{"compound": "orthorhombic ordered Ga0.5Al0.5BP2", "space_group": "Amm2", "method": "HSE", "calculated electronic band gap [eV]": 1.42}
{"compound": "tetragonal AgInGa4S4Se4", "space_group": "P-42m", "method": "evGW0@r2SCAN", "calculated electronic band gap [eV]": 1.58}
{"compound": "cubic intermetallic AgCu", "space_group": "Pm-3m", "method": "WC", "calculated electronic band gap [eV]": 0.00}
{"compound": "B3 BeTe", "system": "applied [110]–[001] shear of +1.5%", "method": "HSE", "calculated electronic band gap [eV]": 2.60, "measured": "unstrained BeTe (F-43m): band gap = 2.8 eV"}
{"compound": "trigonal ordered Ga0.5Al0.5P0.5Sb0.5", "space_group": "P3m1", "method": "HISS+SOC", "calculated electronic band gap [eV]": 0.94}
{"compound": "tetragonal ordered Mg0.8Cd0.2O", "space_group": "I4/m", "system": "lattice fixed to that of Mg4ZnO5", "method": "HSE", "calculated electronic band gap [eV]": 4.46}
{"compound": "cubic titanium iridium rhodium antimonide Ti4Ir3RhSb4", "space_group": "P-43m", "method": "evGW@r2SCAN", "calculated electronic band gap [eV]": 1.44}
{"compound": "tetragonal ordered Cs0.5Rb0.5CaBi", "space_group": "P4mm", "method": "HSE", "calculated electronic band gap [eV]": 1.44}
{"compound": "hexagonal intermetallic Mg2PtZn", "space_group": "P6_3/mmc", "method": "r²SCAN", "calculated electronic band gap [eV]": 0.00}
{"compound": "w-BN", "space_group": "P63mc", "system": "+1.2% uniaxial strain along [1-100]", "method": "WC", "calculated electronic band gap [eV]": 5.02, "measured": "unstrained BN (hexagonal, P63/mmc): band gap = 5.9 eV (direct)"}
{"compound": "tetragonal strontium nickel zinc nitride Sr2NiZnN", "space_group": "P4/mmm", "method": "WC", "calculated electronic band gap [eV]": 0.00}
{"compound": "KHS", "space_group": "P21/m", "method": "HSE", "calculated electronic band gap [eV]": 4.39}